Calculated properties

compound; symmetry; functional; result; measured
Ba2Ir2Al7Sn; P2/m; MACE-MPA-0 (machine-learned potential); formation energy per atom -0.42 eV per atom; -
TiRh3; Pm-3m; BLYP; theoretical bandgap energy 0.00 eV; band gap = 0 eV (a metal, no gap)
B2Al3AsSb4; Cm; PET-OMat-S+D3(BJ) (machine-learned potential); Θ_D (elastic) 323.0 K; -
VCo4Ga3; I4/mmm; PBEsol+DMFT; "max. long-lived d moment (PM state) 0.399 μB; maximum equal-time d-shell moment 1.789 μB; mass enhancement m*/m 1.737"; -